According to r2SCAN, Cr at the coincidence interface of Cu(111) with N-terminated TiN(111) (one solute atom per 0.66 nm², matched at 4:3 surface cells, rotated by 30°, TiN strained by -2.4% and -2.4%) (remark: not checked against measurements; an idealized interface, with no sites tried inside the TiN; the two sides sheared, so it depends on the coverage) has a free-surface segregation energy from a substitutional site in bulk Cu (negative if bound) (solute on the Cu fracture surface) of -0.10 eV.

According to r2SCAN, palladium at the Σ7 (321)[1̄11] symmetric tilt grain boundary in fcc copper (areal solute density 1/0.96 nm⁻²) (remark: not checked against measurements) has a free-surface segregation energy from a substitutional site in bulk Cu (negative if bound) (solute at its most stable site on either fracture surface) of -0.14 eV.